First-principles data

Si0.5Ge0.5(100)-(2×1), with one H on each dimer atom, surface Si atom (bonded to 3 Ge, and to Si of the adsorbate; level with the adsorbate-free surface's top heavy atom) beside the adsorbed product of the step Si-H* + SiH2(NEt2)2 → Si-SiH2(NEt2)* + HNEt2, coverage 0.82 per nm² by HSE06 ΔSCF on r2SCAN+rVV10 geometries (remark: its lab check passed, but had no case like this; one random arrangement of the alloy; the product may have lower forms) -> E_B(Si 2p3/2) (adsorbate-free surface E_vac = 0, calibrated to one experimental line) 103.88 eV, binding energy offset of the silicon 2p3/2 photoemission peak from the substrate's own peak -0.12 eV
bare β-Si3N4(10-10), Si atom (in SiH3; bonded to 3 H, and to N of the surface) of reacted SiH4 (split into SiH3 (on N) and H (on Si)), coverage 0.76 per nm² by HSE06 ΔSCF on r2SCAN+rVV10 geometries (remark: its lab check passed, but had no case like this; other products may be lower) -> E_B(Si 2p3/2) (adsorbate-free surface E_vac = 0, calibrated to one experimental line) 106.54 eV, binding energy offset of the silicon 2p3/2 photoemission peak from the substrate's own peak -0.89 eV